DFT results

crystal & symmetry & case & functional & result \\
\hline
InAl$_4$P$_4$As & Imm2 & - & GFN1-xTB (tight binding) & Θ$_D$ (elastic) 363.1 K \\
Mn$_3$B$_7$O$_{13}$Br & F$\bar{4}$3c & moments aligned ↑↑↓ & PBEsol0 & theoretical VBM–CBM gap 5.42 eV \\
Ta$_4$ZrFe$_5$ & P4/mmm & at 6 GPa & r2SCAN & magnetization M 0.42 μ_B/atom \\
C$_2$H$_6$Ca & P2$_1$/c & - & r²SCAN+D3(BJ) & volumetric mass density 1.441 g/cm^3; mean nearest-neighbour distance 1.244 Å; a 6.752 Å; unit-cell edge length b 7.657 Å; c 6.681 Å; interaxial angle β in the conventional cell 110.6 ° \\
Pb3Hg2S3Te2 & I-4m2 & - & MS2 & m$_h$* (harmonic average over directions) 0.995 m0 \\
AgInSiSe$_4$ & I$\bar{4}$ & - & PBE0 & theoretical smallest direct gap 3.010 eV \\
CoPtPd$_2$ & Pmmm & - & PBEsol & atomic volume 13.9 Å^3/atom \\
FeZn$_5$Cd & Ama2 & - & r2SCAN & density of states N(E) averaged over approximately E$_F$ ± 0.4 eV 0.412 states/eV per atom; near-E$_F$ spin polarization -36.97 %; maximum local spin moment 2.256 μB \\
Ca$_2$AlCrF$_{10}$ & P$\bar{1}$ & at 3 GPa & HSE06 & a 5.337 Å; unit-cell edge length b 5.433 Å; c 7.375 Å; volumetric mass density 3.149 g/cm^3; mean nearest-neighbour distance 1.882 Å; minimum first-shell coordination distance d$_{min}$ of Al 1.752 Å \\
Pb$_3$O$_4$ & P4$_2$/mbc & +2% equibiaxial strain in (100), other strain components zero & PBEsol & energy relative to the unstrained structure 3.830 meV/atom; direction-averaged in-plane stress σ$_{ip}$ (positive for tension) 1.936 GPa \\
ZrCo6Ge4Si2 & P-6m2 & - & r2SCAN & density of states N(E) averaged over approximately E$_F$ ± 0.4 eV 0.564 states/eV per atom \\
W$_3$Mo$_3$Ni$_2$ & P4mm & - & MACE-MPA-0 (machine-learned potential) & second-order elastic constant C$_{44}$ 94.22 GPa; polycrystalline Poisson's ratio ν (Hill average) 0.389 \\